Simulation summary

compound; symmetry; functional; shear modulus G [GPa]; Young modulus [GPa]
cubic Mo2Ni3P (molybdenum nickel phosphide); P4332; r²SCAN; 118; 309
tetragonal SiS2; -; r²SCAN; 22; 53
hexagonal Hf3Ti3Ge2B; P-62m; r²SCAN; 110; 266
hexagonal Hf2ZrAlC2 (hafnium zirconium aluminum carbide); P63/mmc; r²SCAN; 126; 299
Ti19Si8; Cmmm; r²SCAN; 92; 226
rhombohedral Hf2TaN (hafnium tantalum nitride); R-3m; r²SCAN; 89; 231
tetragonal Ta8CoSi3 (tantalum cobalt silicide); P422; GGA-PBEsol; 127; 323
cubic intermetallic Er4Ir7Ga6; Im-3m; r²SCAN; 79; 205